Li on Al's site in Ga3AlP4 (P-43m) (an ordered alloy) was studied in DFT-r2SCAN (remark: the spin is unsure; this charge state isn't settled), where its Li local moment for q = 0 (PAW sphere) equals 0.04 μ_B.